Calculated properties

r²SCAN with HSE06 band edges run on NiBi2/6H-SiC(000-1) metal-semiconductor junction (remark: this method failed its lab check) finished: n-type SBH = 1.19 eV, p-type SBH = 1.72 eV
r²SCAN+rVV10 with HSE06 band edges run on hexagonal Pt2B(0001)/corundum-type Mg4Nb2O9(0001) Schottky contact (remark: this method failed a lab check: a barrier's change between two metals on one substrate) finished: n-type SBH = 2.36 eV, p-type SBH = 2.88 eV
r²SCAN with HSE06 band edges run on Zr2Ag/Si(110) metal-semiconductor junction (remark: this method failed its lab check) finished: n-type SBH = 0.38 eV, p-type SBH = 0.74 eV
r²SCAN+rVV10 with HSE06 band edges run on tetragonal Pd4Se(100)/tetragonal InGaP2(100) [zincblende (110)] Schottky contact (remark: this method failed a lab check: a barrier's change between two metals on one substrate) finished: n-type SBH = 0.93 eV, p-type SBH = 0.85 eV
r²SCAN+rVV10 with HSE06 band edges run on cubic Co2MnSi(110)/cubic La2Hf2O7(110) Schottky contact (remark: this method failed a lab check: a barrier's change between two metals on one substrate) finished: n-type SBH = 2.66 eV, p-type SBH = 3.25 eV
r²SCAN with HSE06 band edges run on Ta2AlC/H-terminated diamond(111) metal-semiconductor junction (remark: this method failed its lab check) finished: n-type SBH = 4.77 eV, p-type SBH = 0.52 eV
r²SCAN+rVV10 with HSE06 band edges run on Pnma PtSi(011) on P21/c XeF4(100) (remark: this method failed a lab check: a barrier's change between two metals on one substrate) finished: n-type SBH = 1.12 eV, p-type SBH = 3.52 eV
r²SCAN with HSE06 band edges run on Lu3Si5/Si(111) metal-semiconductor junction, with Sb segregation (remark: this method failed its lab check) finished: n-type SBH = 0.04 eV, p-type SBH = 1.08 eV
r²SCAN with HSE06 band edges run on FePt/Si(110) metal-semiconductor junction (remark: this method failed its lab check) finished: n-type SBH = 0.65 eV, p-type SBH = 0.47 eV
r²SCAN+rVV10 with HSE06 band edges run on Mn5Si3-type Ti5Si3(10-10)/monoclinic HfZrO4(001) [ferroelectric hafnia (100)] Schottky contact (remark: this method failed a lab check: a barrier's change between two metals on one substrate) finished: n-type SBH = 1.15 eV, p-type SBH = 4.57 eV
r²SCAN with HSE06 band edges run on Sc3RuC4/Si(110) metal-semiconductor junction (remark: this method failed its lab check) finished: n-type SBH = 0.54 eV, p-type SBH = 0.58 eV
r²SCAN with HSE06 band edges run on Nb3Ga/Ge(111) metal-semiconductor junction (remark: this method failed its lab check) finished: n-type SBH = 0.27 eV, p-type SBH = 0.38 eV
r²SCAN run on P substituting for Si at the PdSi(001)/Si(111) interface, 1.3×10¹⁴ per cm² (remark: a nearly equal site gives another shift; an idealized interface; this method failed its lab check) finished: Schottky barrier height for electrons = 0.57 eV, Schottky barrier height for holes = 0.21 eV
r²SCAN with HSE06 band edges run on YB12/O-terminated diamond(111) metal-semiconductor junction (remark: this method failed its lab check) finished: n-type SBH = 1.29 eV, p-type SBH = 4.01 eV
r²SCAN+rVV10 with HSE06 band edges run on Cu(001) deposited on rock salt-type CaO(001) finished: n-type SBH = 2.68 eV
HSE run on C49-TiSi2(010) contact to Si0.5Ge0.5(001) with interstitial Cl at the interface, 1.62×10¹⁴ per cm² (remark: a lone dopant may differ; an idealized interface; the same calculation in r2SCAN failed its lab check) finished: Schottky barrier height for electrons = 0.73 eV, Schottky barrier height for holes = 0.20 eV